At the LDA level, ordered Mo₀.₅W₀.₅FeGa₂Ge₂ (I4̄2m, no. 121) (remark: doubtful: the cell and its end members may not have kept one structure) shows a mixing energy relative to MoFeGa₂Ge₂ and WFeGa₂Ge₂ in the P4̄m2 structure of -1.519 meV atom⁻¹.